{"formula": "B1 zinc oxide", "observed": "density 6.91 g/cm³ (rock salt); ZnO (P63mc): cohesive energy 174 kcal/mol", "xc": "DFT-r2SCAN", "crystal density [g/cm^3]": 6.96, "ΔE vs. competing phases [meV/atom]": 103, "cohesion energy [eV per atom]": 3.69}
{"formula": "tetragonal HoCoGa₃Ge", "sg": "I4mm, no. 107", "xc": "DFT-PBEsol", "crystal density [g/cm^3]": 8.37, "ΔE vs. competing phases [meV/atom]": 17, "density of states at the Fermi level [per eV per atom]": 0.27}